First-principles data

formula  space group  method  free-carrier plasma frequency [eV]  Fermi-surface rms average of vF [×10⁵ m/s]  electrical resistivity times electron MFP [×10⁻¹⁶ Ω m²]  ωp,min [eV]  largest principal plasma frequency [eV]  best-axis ρλ [×10⁻¹⁶ Ω m²]
Sc3RhGaAl2Sn2  Amm2, orthorhombic  r2SCAN  2.91  4.56  27.4  2.86  2.95  24.3